Calculated properties

| Compound | Symmetry | Theory | Computed electronic band gap [eV] |
|---|---|---|---|
| Cs2AgCuBr6 | Cmmm, No. 65 | HSEsol | 0.00 |
| Li6CaPb2 | P-3m1, No. 164 | r2SCAN meta-GGA | 0.00 |
| Pb2ZrSnO6 | R3 | r2SCANh | 4.10 |
| In3Sb2As | I-4m2, No. 119 | r2SCAN+rVV10 | 0.00 |